Simulation summary

Formula	Space group	System	Method	Result
InGa3As4	P-43m	(310) surface	r2SCAN+rVV10	γ_surf 0.93 J m-2
Mn5Rh2	C2/m	-	DFT (r2SCAN)	formation energy from the elements -0.34 eV atom⁻¹
GdNi2Ge2	I4/mmm	(116) facet	DFT (r2SCAN)	E_vac − EF 4.00 eV
Ge5Te6	R-3m	-	r2SCAN+rVV10	formation energy from the elements -0.04 eV atom⁻¹
Ba2ZnS3	Pnma	-	the study of doping limits (r2SCAN, against HSE06's band edges)	depth of the n-type pinning level below the bottom of the conduction band 0.32 eV; lowest Fermi level attainable by p-type doping, referenced to the VBM 0.12 eV; max(n-type doping limit below CBM, p-type doping limit above VBM) 0.32 eV
wurtz-kesterite CZSiS	-	-	hybrid DFT (HSE06)	total magnetic moment per atom 0.00 Bohr magnetons per atom
SrAlAs	Pnma	(101) facet	DFT (r2SCAN)	r2SCAN energy change on adsorption of N2 without dissociation -0.22 eV
Zr48CrSi15	P1	-	DFT (r2SCAN)	cell volume per atom 20.7 Å3/atom